[DFT (r2SCAN)] rhombohedral Al2O3 (aluminum oxide) in R-3c, No. 167, corundum structure, uniaxial strain perpendicular to (0001), in-plane lattice parameters fixed: lowest vibrational frequency of a small supercell strained 12% in tension (rigid translations removed, imaginary shown as negative) = 4.78 THz